copper gallium disulfide [F-43m] by SevenNet-0 (machine-learned potential) → shear modulus (VRH average) 20.34 GPa, E_VRH 55.13 GPa, frequency of the highest optical mode at Γ in the computed cell 303.7 cm-1, E − E(P-4m2 ordering) 74.62 meV atom⁻¹, Poisson's ratio (Voigt–Reuss–Hill average) 0.355, speed of sound (longitudinal, polycrystalline) 4.638 km/s
NiLiNaKO2 [I-4m2] by AM05 → calculated bandgap 0.00 eV
orthorhombic barium disilicide, (010)-plane biaxial strain: -0.75% by HSE → calculated bandgap 1.35 eV; vs experimental value: unstrained BaSi2 (orthorhombic BaSi2 type, Pnma): band gap = 1.3 eV (300 K, indirect)
CoMnGe [P63/mmc] by r²SCAN (remark: doubtful) → heat of formation -0.21 eV atom⁻¹
V4WC4O [R-3m] by r²SCAN → C33 484.6 GPa, C44 117.0 GPa, Poisson's ratio (Voigt–Reuss–Hill average) 0.297, speed of sound (longitudinal, polycrystalline) 7.812 km/s, aggregate shear-wave velocity VS 4.196 km/s, θD from the mean sound velocity 662.4 K
Mo2Hf2C3 [R-3m] by GGA-PBEsol → V/N 12.4 Å3/atom
SnCdNaKS4 [I-4] by LAK → hole effective mass mh* harmonically averaged over directions 0.999 m_e
C8H8N2Se2 [C2/c], P = 3 GPa by r2SCAN+rVV10 (remark: doubtful) → hole effective mass mh* harmonically averaged over directions 2.094 m_e